DFT-HSE06 predicts that BeCd2S3 (P3m1, trigonal) has a calculated direct band gap of 2.531 eV.

DFT (LDA) predicts that Cs2P2SO5 (Imm2) (-1% biaxial strain in the (001) plane) has a calculated direct band gap of 3.930 eV.